Formula  Space group  Functional  Result
AgScIn7Al7O24  P3m1  r²SCANh  formation energy -2.5 eV/atom
(001) monoclinic Zn₂P₂S₆ surface  C2/m  DFT (r2SCAN)  surface energy 0.0 J/m2
triclinic PbLa₃Sb₄Se₄S₈  P1  r²SCAN+rVV10  density 5.46 g/cm³; energy above competing phases 72 meV/atom; cohesive energy 4.23 eV/atom; states at Fermi level 0.23 per eV per atom
MgW2CN2  P63/mmc  DFT (r2SCAN)  shear modulus 234 GPa; Young's modulus 562 GPa